Simulation summary

r2SCAN+rVV10 gives a surface O atom (bonded to H and Si, and to Sn of the adsorbate; donating an H bond to O; level with the adsorbate-free surface's top heavy atom) beside intact adsorbed SnCl2 on α-cristobalite SiO2(101) slab with single (Q3) silanols at a coverage of 4.9 nm⁻² (surface coverage 0.61 nm⁻²) an O-H bond distance of 0.98 Å, an O-Si bond distance of 1.67 Å, a substrate–adsorbate bond distance d(O–Sn) of 2.31 Å and a H···O hydrogen-bond length (as donor) of 2.15 Å.
r2SCAN with a full core hole predicts that an O atom (neighbours Ga at 1.93 Å (which has 4 O), Zn at 1.95 Å (4 O), Zn at 2.07 Å (4 O), In at 2.38 Å (6 O)) in In-Ga-Zn oxide (amorphous, 2:1:3 metal atomic ratio) (sample from quench run 6, no defects, structurally rearranged to lower energy, line broadening of 1 eV, absolute energy scale set by the measured peak of ZnO) (remark: not checked against measurements; a learned potential made the glass) has an O K-edge XANES peak height (absolute cross section, peak 1 of 4) of 1.46 Mb, an O K-edge absorption cross section at the 2nd of 4 peaks of 0.79 Mb, an O K-edge XANES peak cross-section (peak 3 of 4) of 0.35 Mb and an O K-edge XAS peak cross-section (peak 4 of 4) of 0.36 Mb.
HSE06 on r2SCAN+rVV10 geometries predicts that HfO2, tetragonal, S.G. P42/nmc, cation sites 3.12% Sc and 3.12% P (cell and ions relaxed to zero stress, single Hf30ScPO64 SQS cell) (remark: not checked against measurements) has a highest occupied level relative to that of the polar Pca2_1 phase, aligned at the anions of -0.22 eV and a conduction band minimum relative to that of the polar Pca21 phase (aligned at the anions) of 0.15 eV.
r2SCAN gives GB diffusion of Ag in the Σ5 (310)[001] symmetric tilt GB of fcc Rh (remark: this method missed its lab check) a ΔE_seg (reference: most stable solute site in bulk Rh, negative = segregation favored) of -0.75 eV.
HSE06 ΔSCF on r2SCAN+rVV10 geometries gives a C atom (in C3H9Si; bonded to 3 H and Si; C-Si 1.86 Å; one of 2 alike) of reacted SiMe3Cl (split into C3H9Si (on O) and Cl (on Ti)) on pristine rutile TiO2(110) (surface coverage 0.87 nm⁻²) (remark: its lab check passed, but had no case like this; other products may be lower) a BE(C 1s) relative to E_vac of the surface prior to adsorption (single-line experimental calibration) of 289.18 eV.
HSE06 on r2SCAN geometries gives an O atom (bonded to 1 In and 2 Ga; 3.29 Å from the defect) at interstitial H (charge -1; as a hydroxyl; nearest metals Ga at 2.4 Å, In at 2.8 Å, Ga at 2.9 Å, Ga at 3.1 Å and Ga at 3.4 Å) in amorphous indium-gallium oxide (1:2 In:Ga) (remark: such values missed their lab check; a learned potential made the glass; metals trap two of the electrons, and in HSE06 such forms are almost never as stable as charge +1) a ¹⁷O quadrupolar coupling constant C_Q of 5.44 MHz.
LAK ΔSCF on r2SCAN geometries gives the O atom (of those within 4 Å) whose 1s level changes most at an O vacancy (charge +2) in In-Ga-Zn oxide (amorphous, 4:1:1 metal atomic ratio) (remark: not checked against measurements; a learned potential made the glass; without the cell's charged background, about 0.2 eV higher per unit of positive charge; some sites include a lasting rearrangement of the glass) a mean O 1s core-level binding-energy shift over the 6 sites bonded to 4 In (relative to the O mean in the defect-free film) of 0.30 eV and a mean O 1s core-level binding-energy shift over the 4 sites bonded to 1 In, 1 Ga and 1 Zn (relative to the O mean in the defect-free film) of 0.25 eV.
LAK with a full core hole on r2SCAN geometries predicts that an O atom (neighbours Ga at 1.92 Å (which has 5 O), In at 2.11 Å (5 O), In at 2.23 Å (6 O), In at 2.40 Å (4 O); 2.73 Å from the defect) at an O vacancy (charge 0; the missing O was bonded to 2 In and 1 Ga; nearest metals Ga at 1.6 Å, In at 2.0 Å, In at 2.3 Å, In at 3.6 Å and In at 3.7 Å) in amorphous indium-gallium oxide (1:1 In:Ga) (broadening = 1 eV, energy calibrated to expt. ZnO peak) (remark: not checked against measurements; a learned potential made the glass) has an O K-edge XANES peak height (absolute cross section, peak 1 of 2) of 1.04 Mb and an O K-edge absorption cross section at the 2nd of 2 peaks of 0.63 Mb.